Simulation summary

Calculations on RbMgF$_{3}$ in Pm$\bar{3}$m (at the lattice parameters of KMgF$_{3}$) with DFT-LDA yield a shear modulus (Hill average) of 65.26 GPa, a Young's modulus (Hill average) of 164.6 GPa, an elastic constant C11 of 209.1 GPa, an elastic constant C12 of 67.96 GPa and an elastic constant C44 of 61.96 GPa.
Calculations on AgMo$_{3}$ in Pm$\bar{3}$m with EAM (force field) yield a shear modulus (Hill average) of 47.52 GPa, a Young's modulus (Hill average) of 129.2 GPa, an elastic constant C11 of 190.1 GPa, an elastic constant C12 of 135.3 GPa, an elastic constant C44 of 68.73 GPa and a Poisson's ratio (Hill average) of 0.360.